Calculated properties

With HISS, we obtain for an added N atom at a regular Ge-Ge bond near the GeO<sub>2</sub>/Ge(001) interface (1.1 Å deep in Ge, measured from interface 1) (remark: one site in one model; a metastable level in HSE06; the defect moves or rebonds away from this site; includes a wider rearrangement of the stack; the same calculation in HSE06 missed its lab check) a thermodynamic charge-state transition energy (+1/0) from the top of the germanium valence band of 0.47 eV.
With HISS, we obtain for interstitial O near the interface of HfO2 on Ge(001) (0.5 Å into the Ge from interface 1, the upper (001) face of Ge against HfO2, bonded to 2 Ge at charge +2, bonded to 1 Ge + 1 Hf at charge -2) (remark: one site in one model; includes a wider rearrangement of the stack; not converged with the cell's size; the same calculation in HSE06 missed its lab check) a thermodynamic charge-state transition energy (+2/0) from the top of the germanium valence band of 0.63 eV.
With r²SCAN, we obtain for a Ge vacancy near the interface of SiO2 on Ge(001) (4.9 Å into the Ge from interface 1, at a site bonded to 4 Ge) (remark: one site in one model; one charge is only metastable; not converged with the cell's size; the same calculation in HSE06 missed its lab check) a thermodynamic charge-state transition energy (+1/0) from the top of the germanium valence band of -0.56 eV, a thermodynamic charge-state transition energy (0/-1) from the top of the germanium valence band of -0.09 eV and a thermodynamic charge-state transition energy (-2/-3) from the top of the germanium valence band of 0.55 eV.
With HSE, we obtain for an O vacancy near the interface of Al2O3 on Ge(001) (0.4 Å into the amorphous Al2O3 from interface 1, the upper (001) face of Ge against Al2O3, at a site bonded to 1 Al + 2 Ge) (remark: one site in one model; a metastable level; includes a wider rearrangement of the stack; the carrier is trapped on other atoms nearby; its rebonding leaves an atom further out short of a bond; this method missed its lab check) a thermodynamic charge-state transition energy (-1/-2) from the top of the germanium valence band of 0.59 eV, an energy from the -1/-2 defect level up to the conduction band minimum of germanium of 0.07 eV, a (-1/-2) charge transition level above the VBM of amorphous Al<sub>2</sub>O<sub>3</sub> of 2.87 eV and a trap level (-1/-2) below E<sub>C</sub> of a-Al<sub>2</sub>O<sub>3</sub> of 2.57 eV.